A two-dimensional structure of TiMoSe$_4$ in Pmma (1 layer) was studied in PBE+D3(BJ), where its work function φ equals 5.55 eV.

Within DFT (PBEsol), the (001) surface of HfVSe$_4$ in P2$_1$/c (8.9 Å film) is found to have a work function φ of 5.12 eV.

Within DFT-LDA, the (111) surface of Fe in Fm-3m (3.9 Å film) (remark: doubtful) is found to have a work function φ of 5.06 eV. Experiment gives Fe (Im-3m) a work function of 4.3 eV (single crystal, (111) face).

The (11$\bar{2}$0) surface of ruthenium metal (Ru) (5.4 Å film) was studied in DFT (PBE), where its work function φ equals 4.52 eV. In experiments on Ru (hcp, P63/mmc), the work function is 4.68 eV (polycrystal).

A (10$\bar{1}$0) thin film of TaNbN$_2$ (about 10 Å thick, with P for the outermost N) was studied in DFT (PBE), where its work function φ equals 4.98 eV.

Within r2SCAN meta-GGA, the (101) surface of copper(II) oxide (CuO) in P4$_2$/mmc (12.6 Å film) is found to have a work function φ of 5.50 eV. Experimentally, CuO (C2/c) has a work function of 5.34 eV (photoelectric threshold of semiconductor, surface possibly not fully clean).

The (100) surface of W2Mo3 in C2/m (6.4 Å film) was studied in DFT (PBEsol), where its work function φ equals 4.24 eV.

Within DFT (PBE), the (110) surface of CsCl-type AlPd (8.6 Å film) is found to have a work function φ of 4.72 eV.

The (010) surface of VWSi$_4$ in Cmmm (3.9 Å film) was studied in DFT (PBEsol), where its work function φ equals 4.40 eV.

Within DFT (PBE), the (100) surface of TaRuN in P4/nmm (4.5 Å film) is found to have a work function φ of 4.33 eV.

The (100) surface of indium bismuthide (InBi) in P4/nmm (7.4 Å film) was studied in DFT (PBE), where its work function φ equals 3.99 eV.

Within r2SCAN meta-GGA, the (0001) surface of LiZn$_3$ in P6$_3$/mmc (6.6 Å film) is found to have a work function φ of 4.26 eV.

The (11$\bar{2}$0) surface of Zr$_2$Co$_2$PSb in R3m (6.3 Å film) was studied in DFT (PBEsol), where its work function φ equals 3.63 eV.

Within DFT (PBEsol), the (100) surface of VReSi4 in C2/m (7.7 Å film) is found to have a work function φ of 4.51 eV.

Within revTPSS, the (10$\bar{1}$0) surface of KSnAs in P6$_3$mc (14.2 Å film) (remark: doubtful: the cells may differ in a second way, such as a distortion that only some of them made, so their differences needn't come from the stated change) is found to have a work function φ of 3.33 eV.

Within r2SCAN meta-GGA, the (010) surface of ScZrGa2Ge2 in Amm2 (3.9 Å film) is found to have a work function φ of 4.12 eV.